DFT results

- Gd4Pt2N (space group Fd-3m), He_i: r2SCAN He-induced change in net cell magnetic moment (one atom added) 1.1 Bohr magnetons
- ordered ThMg0.5Zn0.5AsN (space group P-4m2): r2SCAN mean atomic volume 19.5 Å³/atom
- Sc4GeSe3 (space group I4/mmm): r2SCAN+rVV10 mean atomic volume 20.3 Å³/atom
- CoIr4 (space group I4/m): r2SCAN (remark: the magnetic order is undecided) net magnetization 0.00 Bohr magnetons per atom
- Sc3Ni7B2 (space group P6_3/mmc), face: (0 0 1): r2SCAN area-weighted mean surface energy from the Wulff construction 2.21 J/m², proportion of the equilibrium particle surface occupied by the dominant facet type 28 %, ECS flatness 1, elongation of the equilibrium crystal shape 1, degree of sphericity of the equilibrium crystal habit 0.97, 5 nm particle formation energy -0.348 eV/atom
- Zr16PbC8BiTe6 (space group Amm2): r2SCAN mean atomic volume 18.3 Å³/atom
- Ta2CN (space group I4_1/amd): r2SCAN shear modulus G 171 GPa, elastic modulus 438 GPa
- PtTe5 (space group P2/m): r2SCAN+rVV10 bulk modulus B 42 GPa
- (110) HfPdAuIn surface (space group F-43m): r2SCAN surface formation energy 1.35 J/m²
- Mg4NiTe4 (space group P-43m): r2SCAN+rVV10 net magnetization 0.00 Bohr magnetons per atom
- Hf2ZrGeO8 (space group I-42m): G0W0@r2SCAN calculated Eg,dir − Eg (G0W0, no excitonic effects) 0.06 eV
- Hg4Ti6Ta4O25 (space group P2): r2SCAN+U net magnetization 0.00 Bohr magnetons per atom
- LiRh3O6 (space group Cm): r2SCAN bulk modulus B 153 GPa
- BiSeBr (space group P-3m1): rev-vdW-DF2 D_calc 6.45 g/cm³, decomposition energy (negative if stable) -19 meV/atom; vs observed: BiSeBr (Pnma): density 6.94 g/cm³ (298 K, X-ray)
- Zr4SiCN4 (space group R3m), (01-12) surface: r2SCAN surface formation energy 2.08 J/m²
- Rb13Ag2P5 (space group P6_3/mmc), temperature: 300, doping: 20: r2SCAN Nv*K* for electrons (n = 10²⁰ cm⁻³, T = 300 K) 0.3, n-type power factor anisotropy at 300 K (best-axis peak over worst-axis value at the same doping) 1.3, complexity factor (p-type, 10²⁰ carriers/cm³, 300 K) 1.0, p-type PF_best/PF_worst at 300 K and the optimal doping for the best axis 8.7
- Y5Pd14 (space group P-1): r2SCAN net magnetization 0.00 Bohr magnetons per atom
- CaLaSiO3N (space group Pnma): HSE06 mean atomic volume 15.0 Å³/atom
- Ba5SiB2N6 (space group Imm2): r2SCAN+rVV10 mean atomic volume 19.9 Å³/atom
- Dy2W3O12 (space group R-3c): r2SCAN heat of formation -2.86 eV/atom; vs observed: Dy2W3O12 (C2/c): formation enthalpy -4636 kJ/mol (298 K)
- NiAuZn (space group P4/nmm): r2SCAN+rVV10 calculated Eg 0.00 eV
- Mo20FeSi42 (space group Immm): r2SCAN D_calc 6.25 g/cm³, decomposition energy (negative if stable) 19 meV/atom, cohesive energy 5.42 eV/atom, N(EF) 0.07 per eV per atom
- OsIr2 (space group Immm): r2SCAN+rVV10 bulk modulus B 409 GPa
- ScPd5Si (space group P4/mmm): r2SCAN mean atomic volume 15.4 Å³/atom
- Cu3Mg3HgSbO8 (space group R-3m): r2SCAN+rVV10 mean atomic volume 12.0 Å³/atom
- zeta-Ta4C3: r2SCAN D_calc 14.68 g/cm³, cohesive energy 8.52 eV/atom, N(EF) 0.20 per eV per atom
- Mn2Fe21B6 (space group Fm-3m): r2SCAN E_form of the lowest-energy stoichiometric antisite pair -0.25 eV
- CsNO3 (space group R3m), (01-12) surface: r2SCAN (remark: perhaps lowered by a distortion) surface formation energy 0.19 J/m²
- YAlO3 (space group P63cm): HSE06 calculated Eg 5.69 eV
- (113) MgSiB2 surface (space group P4_2/mmc): r2SCAN surface formation energy 1.24 J/m²
- TaNiB2 (space group I4_1/amd): r2SCAN heat of formation -0.64 eV/atom
- Pb2Bi2Cu2O4TeSe (space group P4/nmm): r2SCAN+rVV10 mean atomic volume 18.7 Å³/atom